Calculated properties

| Crystal | Space group | System | Theory | Remark | Result |
|---|---|---|---|---|---|
| Ga2AuRh4Fe | P4/mmm | +3% biaxial strain in the (001) plane | PBEsol | - | unit-cell edge length a 4.178 angstrom; c-axis length 6.362 angstrom; ρ 12.02 g/cm³; mean nearest-neighbor separation 2.593 angstrom; distance from gold to the closest atom in its first coordination shell 2.694 angstrom; longest Au–neighbour distance in the first coordination sphere 2.954 angstrom |
| Ti2Sr2P2OF2 | I4/mmm | - | LDA | doubtful: it includes the strain energy of another functional's geometry | formation energy from the elements -2.61 eV atom⁻¹ |